DFT results

Q: What does rev-vdW-DF2 give for NiBNP in P-6m2, No. 187 (+1.2% equibiaxial strain in (0001))?
A: The strain perpendicular to the (0001) plane is -1.327 %.

Q: What does PBEsol give for Co<sub>4</sub>SiGe<sub>3</sub> in Cm, No. 8?
A: The density of states N(E) averaged over approximately E<sub>F</sub> ± 0.2 eV is 0.520 states/eV per atom.